Simulation summary

La3MgO in Pm-3m, (110) surface / r2SCAN+rVV10 / vacuum work function 2.80 eV
W3FeRu2C in Fd-3m / DFT (r2SCAN) / E_f 0.06 eV/atom
CsHf4Zr2N7 in R-3m / DFT (r2SCAN) / total magnetic moment per atom 0.00 Bohr magnetons per atom
K19BaOC8N16F3 in C2 / r2SCAN+rVV10 / elastic shear modulus 15 GPa / Young's modulus 39 GPa